Formula, Case, Theory, Remark, Result
"free-standing Hf0.5Zr0.5O2 slab (parent phase: polar orthorhombic Pca21, orientation: (101), cation layers: 8)", "polar axis c, Hf and Zr in alternate planes, with 1 H2O taken up on each face per 37 Å² cell", r²SCAN+rVV10, not checked against measurements; it may have no barrier to the lower form; only metastable, mean cation q_Bader (cation layer 1 from the +P face) 2.63 e; mean cation q_Bader (cation layer 2 from the +P face) 2.66 e; mean cation q_Bader (cation layer 3 from the +P face) 2.67 e; mean cation q_Bader (cation layer 4 from the +P face) 2.67 e; mean cation q_Bader (cation layer 5 from the +P face) 2.67 e; mean cation q_Bader (cation layer 6 from the +P face) 2.68 e
"free-standing ZrO2 slab (parent phase: polar orthorhombic Pca21, orientation: (011), cation layers: 7)", "polar axis c, bare", r²SCAN+rVV10, not checked against measurements; it may have no barrier to the lower form; only metastable, mean cation q_Bader (cation layer 1 from the +P face) 2.60 e; mean cation q_Bader (cation layer 2 from the +P face) 2.67 e; mean cation q_Bader (cation layer 3 from the +P face) 2.67 e; mean cation q_Bader (cation layer 4 from the +P face) 2.68 e; mean cation q_Bader (cation layer 5 from the +P face) 2.68 e; mean cation q_Bader (cation layer 6 from the +P face) 2.66 e
"free-standing HfO2 slab (parent phase: polar orthorhombic Pca21, orientation: (100), cation layers: 4)", "polar axis c, in-plane lattice relaxed, with areas as cut, bare", r²SCAN+rVV10, "not checked against measurements; the film left that phase as it relaxed, and what it became depends on the search", average cation Bader charge in cation layer 1 from the surface (averaged over both surfaces) 2.60 e; average cation Bader charge in cation layer 2 from the surface (averaged over both surfaces) 2.64 e
a free-standing (001) film of 6 cation layers cut from anatase (I41/amd) TiO2, "2×2 cell, with 6 H2O taken up on each face per 57 Å² cell", r²SCAN+rVV10, not checked against measurements; some molecules are loosely bound and turn easily; sensitive to the arrangement of H, mean QTAIM charge of the cations in cation plane 1 from the surface with the higher vacuum level 2.36 e; mean QTAIM charge of the cations in cation plane 2 from the surface with the higher vacuum level 2.36 e; mean QTAIM charge of the cations in cation plane 3 from the surface with the higher vacuum level 2.36 e; mean QTAIM charge of the cations in cation plane 4 from the surface with the higher vacuum level 2.36 e; mean QTAIM charge of the cations in cation plane 5 from the surface with the higher vacuum level 2.36 e; mean QTAIM charge of the cations in cation plane 6 from the surface with the higher vacuum level 2.36 e